First-principles data

PET-OMat-S (machine-learned potential) gives cubic Sc₄P₃N [Pm-3m, No. 221] (remark: doubtful: the cell and its end members may not have kept one structure) a formation energy referenced to the Fm-3m phases of ScN and ScP of 257.9 meV/atom. GGA-PBEsol predicts that cubic Sc₄PN₃ [Pm-3m, No. 221] (remark: doubtful: the cell and its end members may not have kept one structure) has a formation energy referenced to the Fm-3m phases of ScN and ScP of 355.4 meV/atom. RPA@r2SCAN predicts that tetragonal Sc₂PN [P4/mmm, No. 123] (remark: doubtful: the cell and its end members may not have kept one structure) has a formation energy referenced to the Fm-3m phases of ScN and ScP of 433.3 meV/atom.